Calculated properties

* gas-phase dissociative electron attachment e⁻ + TiCl2(OtBu) → TiCl(OtBu)⁻ + Cl: PBE0-D3(BJ)//ωB97X-D3(BJ) (remark: not checked against measurements) thermochemical onset at 0 K 4.03 eV
* dissociative electron attachment to gas-phase RhF(NH$_2$) producing RhF⁻ and NH$_2$: r2SCAN-D4//ωB97X-D3(BJ) (remark: not checked against measurements; a ground state's spin is unsure; an electronic state is unsure) thermochemical onset at 0 K 1.53 eV
* gas-phase dissociative electron attachment e⁻ + As(iPr)Cl2 → AsCl2⁻ + iPr: ωB97M-V//ωB97X-D3(BJ) (remark: not checked against measurements; a ground state's spin is unsure) thermochemical onset at 0 K 0.74 eV
* gas-phase ion-pair formation e⁻ + BH2Et → BH2⁻ + C2H5⁺ + e⁻: r2SCAN-D4//ωB97X-D3(BJ) (remark: not checked against measurements; a ground state's spin is unsure) thermochemical onset at 0 K 11.82 eV
* gas-phase ion-pair formation e⁻ + HfF4(NCMe) → HfF4⁻ + MeCN⁺ + e⁻, NCMe: acetonitrile: ωB97M-V//ωB97X-D3(BJ) (remark: not checked against measurements) thermochemical onset at 0 K 12.30 eV
* gas-phase dissociative ionization e⁻ + Te(iPr)Cl → TeCl + iPr⁺ + 2 e⁻: r2SCAN-D4//ωB97X-D3(BJ) (remark: not checked against measurements) thermochemical onset at 0 K 9.30 eV
* gas-phase dissociative ionization e⁻ + dmae → CH2NMe2⁺ + HCHO + 2 e⁻, parent molecule: 2-dimethylaminoethoxyl radical: CCSD(T)//ωB97X-D3(BJ) (remark: not checked against measurements) thermochemical onset at 0 K 5.58 eV
* the gas-phase dissociative ionization e⁻ + FeCl(CO)4 → Fe(CO)4⁺ + Cl + 2 e⁻: ωB97M-V//ωB97X-D3(BJ) (remark: not checked against measurements; a ground state's spin is unsure) thermochemical onset at 0 K 10.20 eV
* gas-phase dissociative electron attachment e⁻ + Ti(OMe)4 → Ti(OMe)3⁻ + OCH3: r2SCAN-D4//ωB97X-D3(BJ) (remark: not checked against measurements) thermochemical onset at 0 K 4.09 eV
* gas-phase dissociative electron attachment e⁻ + ZrMeCl3 → ZrMeCl2 + Cl⁻: r2SCAN-D4//ωB97X-D3(BJ) (remark: not checked against measurements) thermochemical onset at 0 K 1.58 eV
* dissociative electron ionisation of isolated LaCl$_3$(C$_2$H$_4$) (products: LaCl$_3$, C$_2$H$_4$⁺, 2 e⁻): CCSD(T)//ωB97X-D3(BJ) (remark: not checked against measurements) thermochemical onset at 0 K 11.14 eV
* gas-phase ion-pair formation e⁻ + SiH3(nPr) → SiH2(nPr)⁺ + H⁻ + e⁻: r2SCAN-D4//ωB97X-D3(BJ) (remark: not checked against measurements) thermochemical onset at 0 K 10.10 eV